tetragonal Sr$_{4}$CuAuBi$_{2}$ [P4/mmm] / HSE06 / calculated VBM–CBM gap 0.18 eV
hexagonal Y$_{2}$TiPd$_{6}$ [P6/mmm] / mBEEF / calculated VBM–CBM gap 0.00 eV
tetragonal Ti$_{4}$NiAg [P4/mmm], +1% (110) biaxial strain / HSEsol / calculated VBM–CBM gap 0.00 eV
rhombohedral LiRuSe$_{3}$ [R$\bar{3}$] / r2SCAN / calculated VBM–CBM gap 0.00 eV